r2SCAN+rVV10 run on Ag2CdGeSe3S (space group Cm) finished: calculated VBM–CBM gap = 0.46 eV
r2SCAN+rVV10 run on Al2GeS (space group I-42d) finished: calculated VBM–CBM gap = 1.43 eV